Calculated properties

* Y2OBr2 (C2/m): r²SCAN+rVV10 (remark: the magnetic order is undecided) maximum local magnetic moment 0.12 μB, magnetisation μ_0M 0.09 T, absolute DOS spin polarization at E_F 12 %
* AlRhY4 (F-43m): r2SCAN formation energy per atom -0.53 eV atom⁻¹
* CuKTe2Zn (I-4m2): an optimally tuned hybrid (PBE-based, with a spin-orbit correction) calculated E_g,dir − E_g,fund (OT hybrid functional) 0.07 eV
* Cd3HgS4 (I-42m): r²SCAN+rVV10 magnetization M 0.00 μB per atom
* Ba4Ga3Si (Pmm2), (001) face: r2SCAN (remark: on the second side of (001), N next to Ba, H to Ba and Ga) r2SCAN NH3* dissociation barrier 0.76 eV, energy barrier for dissociating gaseous NH3 on the surface (r²SCAN) 0.30 eV, adsorption energy ΔE_ads of NH3 dissociated into neighboring fragments, calculated with r2SCAN -1.25 eV, transition-state energy E_TS for dissociative adsorption of NH3 (r²SCAN) 0.303 eV
* BiSbTe3 (R3m): r²SCAN+rVV10 magnetization M 0.00 μB per atom
* CsCu3O2 (P-3m1): HSE06 calculated energy gap 2.79 eV
* Pd5Y2Zn5 (Pmmm): r2SCAN formation energy per atom -0.69 eV atom⁻¹
* B2BeIr5Sc2 (P4/mbm): r2SCAN incompressibility 250 GPa
* Ca2Ga3Ge (P3m1): r²SCAN+rVV10 shear modulus G 43 GPa, modulus of elasticity 102 GPa
* potassium tellurate(IV) (K2TeO3) (P-3): r2SCAN self-trapping energy E_ST for electrons 0.63 eV, electron polaron level depth (E_CBM − ε_pol) 1.70 eV, energy level below the CBM of an electron self-trapped on Te 1.70 eV
* BaCaHgTe3 (Cmcm): r²SCAN+rVV10 minimum site-exchange energy of two unlike atoms 0.88 eV
* Al2Cu2S3Se (C2): HSE06 magnetization M 0.00 μB per atom
* NaInSn2 (P212121): r2SCAN formation energy per atom -0.21 eV atom⁻¹
* N2Y3 (R-3m): r2SCAN mass density 5.29 g/cm³, energy above the convex hull of competing phases 31 meV per atom, energy of cohesion 5.92 eV atom⁻¹, total density of states (TDOS) at E_F 0.40 per eV per atom
* orthorhombic trizirconium tetranitride, NM calculation: r2SCAN mass density 6.62 g/cm³, energy of cohesion 6.91 eV atom⁻¹ [lab value: Zr3N4 (phase not stated): density 5.9 g/cm³]